Calculated properties

According to r²SCAN+rVV10, a surface O atom (bonded to H and Al, and to Ta of the adsorbate; 0.6 Å below the adsorbate-free surface's top heavy atom) beside reacted Ta(NMe2)5 (turned into C10H31N5Ta (with H from the slab, on O)) on amorphous Al2O3 with 7.2 OH groups/nm² (coverage = 0.45/nm2) (remark: one small patch, and a learned potential made the glass; the surface is metastable, as it has a lower form; other products may be lower) has a bond length O-H of 0.97 Å, a bond length O-Al of 1.93 Å and a bond length O-Ta (to the adsorbate) of 2.19 Å. At the r²SCAN+rVV10 level, an O atom (in a molecule with no bond to the surface; bonded to H and O; accepting an H bond from O, donating an H bond to O) of intact adsorbed H2O2 on α-cristobalite SiO2(101) with 4.9 Q³ silanols/nm² (coverage = 0.61/nm2) shows a bond length O-H of 0.99 Å, a bond length O-O of 1.45 Å, a hydrogen-bond length from H to its acceptor (accepted from O) of 1.80 Å, a hydrogen-bond length from H to its acceptor (donated to O) of 1.66 Å and a height above the adsorbate-free surface's top heavy atom of 1.5 Å.